With r2SCAN, we obtain for the (101) surface of NdFe4Al8 (space group I4/mmm) (ending in Al over Al and Fe2Al2 and, on the other side, ending in NdFe2Al2 over Al) an average surface formation energy of 1.75 J/m² and a mean tensile surface stress averaged over in-plane directions of 0.9 N/m. Calculations on Ca interstitial migration in InP (charge state +2) with r2SCAN yield a ΔE_m for three-dimensional migration of 1.35 eV. Calculations on a (100)-oriented surface of CaMnSn (space group P4/nmm) (half a layer of CaMnSn termination above CaMnSn, from the bulk band edges) with HSE06 yield an electron affinity (EA) of 3.5 eV. Calculations on As on the Ge site in Cs₂GeCl₆ (space group Fm3̄m) with r²SCAN+rVV10 with HSE06 band edges yield a full width at half maximum of the emission band at 300 K for electron capture at charge +1 of 0.52 eV. Calculations on O vacancy in Li2Pt(IO3)6 (space group P3) (site 3d at 0.22 0.12 0.22) with r²SCAN with HSE06 band edges (remark: further charges may be stable) yield a zero-phonon line for electron capture in charge state +1 of 2.11 eV, a lattice reorganization energy λ (e⁻ capture, initial q = +1) of 0.70 eV, an avg. phonon energy (e⁻ capture at q = +1) of 51 meV, a classical NMP barrier (e⁻ capture, initial charge state +1) of 0.72 eV, an emission peak energy for radiative electron capture in charge state +1 of 1.42 eV and a full width at half maximum of the emission band at 300 K for electron capture at charge +1 of 0.51 eV. Calculations on a (100)-oriented surface of L12 ZrRh₃ (2 Rh termination above ZrRh) with r2SCAN yield a work function of 4.7 eV. Calculations on GaTaO₄ (space group Cmmm) with r2SCAN yield a ΔH_f of -2.7 eV/atom. With r2SCAN, we obtain for the (110) surface of ScNb4C4 (space group I4/m) (ending in NbC over C) a work function of 3.5 eV. Calculations on interstitial H in Sr2TaN3 (space group C2/c) (in the growth that favours it most) with r²SCAN with HSE06 band edges yield a formation energy (E_F = E_g/2) of 0.64 eV. With r²SCAN with HSE06 band edges, we obtain for the Mo vacancy in MoO₃ (space group Pna2₁) (remark: further charges may be stable) a (2-/6-) transition level above the valence band of 2.75 eV and a (2-/6-) transition level below the conduction band of 0.33 eV. With r2SCAN, we obtain for a Ti–Mg defect pair (Ti_Hf–Mg_Hf) in monoclinic HfO₂ a lowest total energy found for defects 4.54 Å apart minus that of the nearest pair in the -2 charge state of 0.21 eV. Calculations on a (101̄2)-oriented surface of YScO₃ (space group P6₃/mmc) (half a layer of O termination above ScO, from the bulk band edges) with r2SCAN yield a VBM depth below vacuum of 6.3 eV.